Computed values

Compound & Symmetry & Case & Theory & Remark & Result & observed \\
\hline
BaAu3Bi3 & P63/m & - & PET-MAD-S 1.6 (machine-learned potential) & without LO-TO splitting & highest zone-center phonon 107 cm⁻¹ & - \\
Sc4Rh2NiGa & R-3m & (10-10) surface, 5.2 Å film & HSE & - & work function 3.33 eV & - \\
Ge3Si & P21/m & neutral Ge-on-Si antisite, 32-atom cell, Ge-rich & DFT-LDA & doubtful: it includes the strain energy of another functional's geometry & formation energy 0.06 eV & - \\
Ca2Pd9Bi & P4/mmm & Pt_Pd center (site 1 of 4), 1 in 18 & DFT-LDA & - & density of states within about 0.4 eV of the Fermi level 0.704 states/eV per atom & - \\
Cu2SiTe4 & I-42m & neutral V_Si center, 35-atom cell & r2SCAN+SOC & - & density of states within about 0.4 eV of the Fermi level 0.622 states/eV per atom & - \\
La4Br5Cl & C2/m & (0 1 0) surface, 4.0 Å film & TM & doubtful: it includes the strain energy of another functional's geometry & surface energy 0.57 J/m² & - \\
RaGa2Br6 & - & neutral V_Ra center in a sheet, 36-atom cell & MS1 & - & electron affinity 6.27 eV & - \\
SrPt4Sb4P2 & Cc & - & r²SCAN & - & density 9.720 g/cm³; mean distance to the nearest neighbour 2.522 Å; lattice constant a 9.086 Å; lattice constant b 8.510 Å; lattice constant c 12.53 Å; β of the conventional cell 91.53 ° & - \\
hafnium disulfide (HfS2) & R-3m & freestanding sheet, 2 layers & GW (G0W0@HSE06) & - & calculated band gap 2.62 eV & bulk HfS2 (P-3m1): band gap = 1.96 eV \\
Sc2BiTe & R-3m & (11-20) surface, 4.2 Å film & HSE & doubtful: it includes the strain energy of another functional's geometry & surface energy 0.69 J/m² & - \\
MgYAu4Zn2 & - & (11-20)-oriented film, about 9 Å thick, with Cd for the outermost Au & r²SCAN & - & density of states within about 0.2 eV of the Fermi level 0.365 states/eV per atom & - \\
Sr2Ir2Si & C2/c & (0 1 0) surface, 9.2 Å film & vdW-DF-cx & - & density of states within about 0.2 eV of the Fermi level 0.606 states/eV per atom & - \\
VPd & Pnma & (1 0 0) surface, 4.6 Å film & vdW-DF3-opt2 & - & surface energy 1.94 J/m² & - \\
Rb2MnCl4 & I4/mmm & I substituting for Cl (next to 1 Mn), 1 in 16 & HSE & - & substitution energy 0.93 eV & - \\
Sc4PdGa3 & Pmm2 & neutral V_Ga center (site 1 of 3), 32-atom cell & GGA-PBEsol & - & density of states within about 0.4 eV of the Fermi level 0.831 states/eV per atom & - \\
Ag2CuSbTe4 & I-42m & - & optPBE-vdW & doubtful: it includes the strain energy of another functional's geometry & formation energy 0.00 eV per atom & - \\